{"formula": "BN (boron nitride)", "sg": "#216", "case": "C_N–Mg_B complex, charge -1, spin 1/2, about C3v symmetry, nucleus: N with 4 B at 1.54 to 1.58 Å, 2.33 Å from the atom with the most spin, mean of 3 alike", "xc": "HSE", "principal ¹⁴N hyperfine value (smallest in size) [MHz]": 13.1, "principal ¹⁴N hyperfine value (middle in size) [MHz]": 13.1, "principal ¹⁴N hyperfine value (largest in size) [MHz]": 22.4, "core-polarization part of the isotropic ¹⁴N hyperfine coupling [MHz]": -2.66}
{"formula": "substitutional Cl on the O site in amorphous In-Ga-O (In:Ga = 1:5)", "case": "n-type limit (E_F at the CBM), references ½Cl2 and ½O2", "xc": "HISS", "remark": "a learned potential made the glass; not checked against measurements; some of its traps are shallow in r2SCAN, and may ionise in a larger cell", "standard deviation over sites of the formation energy (charge -1) [eV]": 0.64}
{"formula": "NH2* decomposition into NH* and H* on molybdenum (321) precovered with 14.4 NH nm⁻²", "case": "1.11 nm² of surface per periodic cell", "xc": "RPBE//rev-vdW-DF2", "remark": "the barrier may be too high, as the path starts above the reactants' lowest state; the layer rearranges into a higher form than its reference, and a lower one may exist; the search may have missed a lower arrangement of the layer", "activation barrier from the adsorbed reactant [eV]": 1.74, "reverse activation barrier from the separately adsorbed products [eV]": 1.61, "energy of the transition state less that on the clean surface, both relative to the gas [eV]": 1.08}
{"formula": "ZrSi2 grown by three-step thermal ALD on Si-terminated ZrSi2(021) (indexed with c < a < b) from ZrBr4, SiHCl3 and H2 in that order", "case": "doses: 10 Pa for 2 s then 100 Pa for 10 s then 100 Pa for 10 s, with 5 s purges", "xc": "a mean-field microkinetic model on rev-vdW-DF2 (worse than guessing on published processes)", "remark": "this model missed its lab check; some by-products' volatility is assumed; saturation is unsure, as dense layers rebuild the surface; no growth of ZrSi2; that may be false, as this functional puts deposition too far uphill", "net Si growth per cycle (100 °C) [atoms/nm²]": 0.00, "net Zr growth per cycle (100 °C) [atoms/nm²]": 0.00}
{"formula": "tetragonal barium titanate", "sg": "#99", "case": "Cl_O defect, 1b site, 2 Ti neighbours, mean distance 2.05 Å, μ_i = μ_i(elemental phase)", "xc": "HSE", "remark": "the perfect host is probably unstable at 0 K; not checked against measurements", "formation energy with Fermi level at valence band top (charge +1) [eV]": 0.11}
{"formula": "amorphous mixed oxide of indium, gallium and zinc in the atomic proportions 3:2:1", "case": "O atom (bonded to 1 In and 2 Ga; 2.12 Å from the defect) at an O vacancy (charge 0; the missing O was bonded to 1 In, 1 Ga and 2 Zn; nearest metals Ga at 1.7 Å, Zn at 2.0 Å, In at 2.4 Å, Zn at 2.5 Å and Ga at 3.2 Å)", "xc": "LAK on r2SCAN geometries", "remark": "such values missed their lab check; a learned potential made the glass; the sign means little, as η is near 1", "quadrupole coupling C_Q of ¹⁷O [MHz]": -5.00}
{"formula": "the fourth transition state in the aqueous cleavage of the Si-N bond of Si(NH2)2(OH)-NHSiH3 (a cluster model of silicon nitride) by acid hydrolysis with H3O⁺", "case": "2 further explicit waters, etchant at 1 mol/L, associative path; at this point: 2 H transfers", "xc": "ωB97M-V/SMD//B3LYP-D4", "Si-N Wiberg bond order (bond to the leaving group)": 0.57, "intrinsic atomic orbital charge on the central Si [e]": 1.75, "intrinsic atomic orbital charge on the leaving N [e]": -1.09}
{"formula": "InN(000-1) surface with hydrogen adatoms", "case": "reaction NH2(g) + H* → NH3(g) (abstraction by a radical) at a surface N atom, H adatoms at 0.75 per surface atom, 1.30 nm² cell", "xc": "HSE06-D3(BJ)//r2SCAN+rVV10", "remark": "not checked against measurements", "adsorption energy before reaction (negative if bound) [eV]": -0.59, "reaction energy (from the separated reactants to the separated products) [eV]": -0.07, "reaction energy (from the separated reactants to the adsorbed products, before desorption) [eV]": -0.53, "desorption energy of the gaseous product [eV]": 0.46}
{"formula": "TaN", "sg": "P-62m", "case": "B migration by the interstitial mechanism, at rest B takes a site of N and pushes that atom out", "xc": "r2SCAN+rVV10 on rescaled r2SCAN geometries", "remark": "not checked against measurements", "migration barrier for diffusion along [001] (without zero-point energy) [eV]": 3.24, "migration barrier for diffusion along [001] (with zero-point energy from r2SCAN) [eV]": 3.21}
{"formula": "amorphous Ga-Zn-O with Ga:Zn = 1:1", "case": "Ga atom (bonded to 4 O; 3.68 Å from the defect) at interstitial H (charge -1; as H on metal; nearest metals Zn at 1.7 Å, Zn at 1.7 Å, Ga at 2.6 Å, Ga at 3.0 Å and Zn at 3.4 Å)", "xc": "r²SCAN", "remark": "such values missed their lab check; a learned potential made the glass; the structure isn't a minimum in HSE06; usually not the lowest form at this charge", "quadrupole coupling C_Q of ⁷¹Ga [MHz]": -11.2, "field-gradient asymmetry η": 0.32}
{"formula": "Ni3Si", "sg": "Pm-3m", "case": "L12 structure, in tension along [100], other stresses relaxed", "xc": "r²SCAN", "remark": "run without spin, though a magnetic state lies lower at the highest stress; past the first instability in r2SCAN", "transverse strain (along [010], at 20% tensile strain) [%]": -4.0, "transverse strain (along [010], at 22.5% tensile strain) [%]": -4.3, "transverse strain (along [010], at 25% tensile strain) [%]": -4.6, "transverse strain (along [010], at 27.5% tensile strain) [%]": -4.9, "transverse strain (along [010], at 30% tensile strain) [%]": -5.1, "transverse strain (along [010], at 32.5% tensile strain) [%]": -5.4}
{"formula": "breaking of the Sn-O bond in a cluster model of SnO2, Sn(OH)3-OSn(OH)3, on reaction with F⁻ in the aqueous phase", "case": "3 additional explicit water molecules, 1 M etchant, pathway in which the metal first binds the incoming group", "xc": "ωB97M-V/C-PCM//B3LYP-D4", "remark": "this method missed its lab check; the change with temperature is unreliable; the metal has fewer neighbors than in many solids, so may react far more easily than its film; the metal may hold too few waters; ωB97M-V's barriers on metals are below measured ones; forms with a further bridge, which can be much lower, were left out", "log10 of the Eyring rate per bond in s⁻¹ (80 °C, 1 mol/L of etchant)": 5.8}
{"formula": "antipolar Pbca Hf0.5Zr0.5O2 (211) slab in vacuum (5 cation layers)", "case": "+1.5% equibiaxial strain, adsorbate-free, plane-by-plane Hf/Zr alternation, hkl relative to a 10.0 × 5.2 × 5.1 Å cell", "xc": "r2SCAN+rVV10", "remark": "the same calculation in HSE06 missed its lab check; it may have no barrier to the lower form; only metastable; the k-mesh can miss a band edge", "ionisation energy (from the bulk band edge, face with the higher vacuum level) [eV]": 7.36, "ionisation energy (from the bulk band edge, face with the lower vacuum level) [eV]": 7.32}
{"formula": "Pb-doped BaTiO3 perovskite (6 Pb replacing Ba per 8 f.u.)", "case": "single SQS, zero stress, space group P4mm, pseudocubic axes a ≤ b ≤ c", "xc": "LDA", "remark": "not checked against measurements; includes local shifts around the defects", "mean polar displacement of Ti along a [Å]": 0.000, "mean polar displacement of Ti along b [Å]": 0.000, "mean polar displacement of Ti along c [Å]": 0.227}
{"formula": "Co2PdSe12Ta4", "sg": "#12", "case": "structure optimized with r2SCAN, axes chosen so that c > a > b", "xc": "HSE", "remark": "without dispersion, so weakly bound layers or chains may lie too far apart; its Fermi surface is small, so slight doping could change this greatly; this method found a gap on its coarse mesh, which may be false", "product ρλ of resistivity and mean free path (constant mean free path, from the conductivity's mean over directions) [×10⁻¹⁶ Ω m²]": 178}
{"formula": "nitrided SiO2 on the polar faces of 4H-SiC", "case": "N atom (bonded to 1 H at 1.02 Å and 3 Si at 1.87 to 1.94 Å; bonded to the added H; 1.0 Å into the 4H-SiC from the interface at the C face (000-1) of 4H-SiC) at interstitial H (charge +1; at the interface at the C face (000-1) of 4H-SiC) in a stack", "xc": "HSE", "remark": "one small model of the interface", "intrinsic-atomic-orbital (IAO) charge of N (ground state) [e]": -0.84}
{"formula": "(101) surface of α-cristobalite SiO2 with 4.9 Q³ silanols/nm²", "case": "band of the bend of OH bonded to Si (the lower in wavenumber of 2 such; one mode per cell) at the reacting site after the step O-Ru(C5H5)* + H2O + H2O → O-Ru(OH)* + CpH + H2O (earlier: RuCp2 binds at O-H and loses Cp as CpH), cell covering 1.6 square nanometres", "xc": "r2SCAN+rVV10", "remark": "the product may have lower forms", "share of the named motion in the band [%]": 73}
{"formula": "aqueous conversion of [Ir(C2H7NO)(H2O)4]³⁺ (octahedral, singlet, ligand bound by 1 alcohol OH and 1 amine N, protonated at coordinated alcohol O) to [Ir(C2H7NO)(H2O)5]³⁺ (octahedral, singlet, ligand bound by 1 amine N, protonated at alcohol O)", "case": "balanced by liquid water; ligand, in any protonation state: ethanolamine", "xc": "LC-ωPBE-D3(BJ)/SMD//B3LYP-D4 with no outer waters", "remark": "not checked against measurements", "standard Gibbs energy change at 25 °C [kJ/mol]": 20.0}
{"formula": "AlN (aluminum nitride)", "sg": "#186", "case": "Al-site Cd at an a+c mixed threading dislocation (TMD), Burgers vector b = 1/3⟨11-23⟩, ξ ∥ [0001], glide plane (1-100), most stable core structure found, defect spacing of 10.0 Å along the dislocation line", "xc": "dielectric-dependent r2SCAN hybrid on r2SCAN geometries", "remark": "the same calculation in r2SCAN missed its lab check in Si; may not be converged with the cell's size", "binding energy to the dislocation (positive if they attract, charge -1) [eV]": 2.35}
{"formula": "dissociation of adsorbed SiH4 into adsorbed SiH3 and adsorbed H on the Si-terminated (011) surface of PtSi (b < a < c setting) precovered with 6.3 Cl per nm²", "case": "1.58 nm² of surface per periodic cell", "xc": "harmonic transition-state theory on rev-vdW-DF2", "remark": "this method missed its lab check on clean surfaces' barriers; the surface itself rearranges", "log10 of the forward rate constant in s⁻¹ (200 °C)": 6.1, "log10 of the forward rate constant in s⁻¹ (300 °C)": 6.8, "log10 of the forward rate constant in s⁻¹ (400 °C)": 7.4, "log10 of the backward rate constant in s⁻¹ (300 °C, per site at unit coverages)": 7.9, "log10 of the reaction probability per collision from the gas (300 °C, if the layer doesn't block it)": -5.9}
{"formula": "NF3 adsorbed on bare GaN(10-10)", "case": "coverage 1.01 per nm², intact", "xc": "r2SCAN+rVV10", "remark": "at best metastable, as a reacted form is lower in r2SCAN+rVV10", "shortest bond from adsorbate N to surface Ga [Å]": 2.44, "largest change in F-N bond length on adsorption [Å]": -0.016}
{"formula": "N on O's site near the interface of amorphous HfO2 on amorphous InGaZn4O7", "case": "0.8 Å into the amorphous InGaZn4O7 from interface 2, at a site bonded to 1 Hf + 1 In + 2 Zn, Fermi level at the VBM of amorphous InGaZn4O7, against N2 molecules and O2 molecules", "xc": "r²SCAN", "remark": "one site in one model; includes a wider rearrangement of the stack; not converged with the cell's size; not checked against measurements", "formation energy (charge +4) [eV]": -0.37, "formation energy (charge +3) [eV]": 1.00, "formation energy (charge +2) [eV]": 2.06}
{"formula": "monoclinic hafnium oxide", "sg": "#14", "case": "Si_Hf–W_Hf complex, charge 0, spin 1, about C1 symmetry, nucleus: O with 1 W at 2.03 Å and 2 Hf at 2.03 to 2.12 Å, 2.03 Å from the atom with the most spin", "xc": "r2SCAN on HSE06 geometries", "quadrupole coupling eQVzz/h of ¹⁷O [MHz]": -2.82, "net spin on the atom (in its Voronoi cell) [electrons]": 0.079}
{"formula": "adsorbed rhenium cluster of 4 atoms on single-layer MoS2", "case": "lowest total energy among the structures sampled, no cluster-surface reaction", "xc": "r2SCAN+rVV10", "remark": "this method missed its lab check; the intact adatom is only metastable; rests on an intact structure that is metastable against reacting with the surface", "binding energy per atom against isolated adatoms (positive if bound) [eV]": 2.71, "energy to detach one atom as an isolated adatom [eV]": 4.37}
{"formula": "TiN (titanium nitride)", "sg": "#225", "case": "C_i defect, non-ground-state site, C occupying an N site and displacing its N, CN 1 (N), host N off lattice sites, d = 0.44 Å to nearest ideal N site", "xc": "r²SCAN", "remark": "rough, from a coarse k-mesh", "relaxation volume [Å³]": 13.0}
{"formula": "surface step SiI2CH3* → CH3* + SiI2* on silicon/titanium-terminated C54-TiSi2(131), cell axes a < b < c", "xc": "RPBE//rev-vdW-DF2", "remark": "not checked against measurements", "reaction energy (each species adsorbed separately) [eV]": 0.65}
{"formula": "antipolar orthorhombic (Pbca) ZrO2 with Be on 3.12% of the cation sites and compensating vacancies on 1.56% of the O sites", "case": "clamped to the polar phase's (111) plane at +2% biaxial strain, in its own lowest orientation, one quasi-random Zr31BeO63 cell", "xc": "HSE06 on r2SCAN+rVV10 geometries", "remark": "not checked against measurements", "theoretical band gap (counting any defect levels) [eV]": 5.25}
{"formula": "an adatom of Ni on free-standing monolayer GeSe (puckered)", "xc": "r2SCAN+rVV10", "remark": "the same atoms are lower as another defect; not checked against measurements", "formation energy when neutral (from fcc Ni) [eV]": 1.29}
{"formula": "β-gallium oxide", "case": "Fe_Ga–Si_Ga complex, charge +1, spin 5/2, on the Ga site with 4 O at a mean 1.84 Å and the Ga site with 6 O at a mean 2.00 Å, about Cs symmetry, nucleus: Ga with 4 O at 1.83 to 1.87 Å, 3.34 Å from the atom with the most spin, mean of 2 alike", "xc": "HSE", "remark": "the isotropic part lacks core polarization", "isotropic ⁶⁹Ga hyperfine coupling a [MHz]": 3.89, "axial ⁶⁹Ga hyperfine coupling b (A∥ = a + 2b) [MHz]": 0.74}
{"formula": "ZnO(0001) (wurtzite, hydroxylated, 5.6 bridging OH/nm²)", "case": "surface Zn atom (bonded to 3 O, and to Cl of the adsorbate; 1.4 Å below the adsorbate-free surface's top heavy atom; Zn-O 1.95 to 1.97 Å, Zn-adsorbate Cl 2.44 Å) beside intact adsorbed HfCl4, surface coverage 0.92 nm⁻²", "xc": "r2SCAN ΔSCF on r2SCAN+rVV10 geometries", "remark": "its lab check passed, but had no case like this; the slab has an unscreened polarization field; the slab's own field lowers the top's lines by roughly 0.2 eV against the substrate's; its calibration, in a metal, may not carry over; a bond of the surface opens", "core-level Zn 2p3/2 binding energy (from the vacuum level of the adsorbate-free surface, calibrated to one measured line) [eV]": 1024.85}
{"formula": "amorphous mixed oxide of indium, gallium and zinc in the atomic proportions 1:4:1", "case": "O atom (bonded to 1 In and 2 Ga; 3.18 Å from the defect) at an O vacancy (charge +2; the missing O was bonded to 1 In, 1 Ga and 1 Zn; nearest metals Zn at 2.2 Å, In at 2.4 Å, Ga at 2.7 Å, Ga at 3.2 Å and Ga at 3.8 Å)", "xc": "HSE06 on r2SCAN geometries", "remark": "such values missed their lab check; a learned potential made the glass", "quadrupole coupling C_Q of ¹⁷O [MHz]": 4.67}
{"formula": "RuO4 adsorbed on Ru/Si-terminated CsCl-type RuSi(110) precovered with 16.5 Ru per nm²", "case": "0.97 nm² of surface per periodic cell", "xc": "RPBE//rev-vdW-DF2", "remark": "the same calculation in rev-vdW-DF2 missed its lab check on clean surfaces; the surface itself rearranges; it may split as it lands", "adsorption energy (negative if bound) [eV]": -5.35, "change in adsorption energy from the clean surface (positive if weaker) [eV]": -2.20}